DFT results

When the H_i defect in HfB2 (P6/mmm, no. 191) (1 bar H2 atmosphere, in the absence of compound formation) is calculated with RPBE on rescaled r2SCAN geometries (remark: not checked against measurements), the base-10 logarithm of the solid solubility of hydrogen at 100 °C in atoms per matrix atom is -28.9, the base-10 logarithm of the solid solubility of hydrogen at 400 °C in atoms per matrix atom is -17.6 and the base-10 logarithm of the solid solubility of hydrogen at 800 °C in atoms per matrix atom is -12.4.